Crystal; System; Method; Remark; Result
bare Mo(110); "reaction Hthd → C11H19O2* + H* (by C-H scission; Hthd = 2,2,6,6-tetramethyl-3,5-heptanedione (enol)), 1.54 nm² cell"; optB88-vdW//r2SCAN+rVV10; not checked against measurements; ΔE_rxn (separated reactants → adsorbed products, surface annealed) -2.83 eV
hydrogen-free silicon oxycarbide glass with 9 atomic percent carbon (simulated as Si42C10O64); reaction Si-C + H2O → Si-OH + H-C of one molecule with one Si-C bond, Si–C 1.87 Å, one bond taken as typical, target Si linked to 2 O and 2 C, outgoing C linked to 4 Si at 101°/105°/127° to the bond; PBE0-D3(BJ) on r2SCAN+rVV10 geometries; "the same calculation in r2SCAN+rVV10 missed its lab check on reaction energies; the glass is a bond-switching model"; overall reaction energy from the free gas molecule and guest-free glass to the product (negative if downhill) 1.52 eV
dissociation of adsorbed SiClF3 into SiClF2* and F* on Si-terminated Mo3Si(110); -; r2SCAN+rVV10//rev-vdW-DF2; not checked against measurements; energy change of the surface reaction, each species adsorbed on its own -0.56 eV
clean C54-TiSi2(001) surface; "reaction Hf(NMe2)4 → Hf(NMe2)3* + NMe2* (Hf(NMe2)4 = tetrakis(dimethylamido)hafnium) at a full inhibitor layer of butanal (bound by butanal → C4H7O* + H*; 3.8 per nm²), less one molecule per cell,, simulation cell cross-section 1.57 nm²"; r2SCAN+rVV10; "not checked against measurements; the inhibitors move aside, over an unknown barrier; the slab has a lower form"; reaction energy to the adsorbed products, relative to the separated reactants 0.63 eV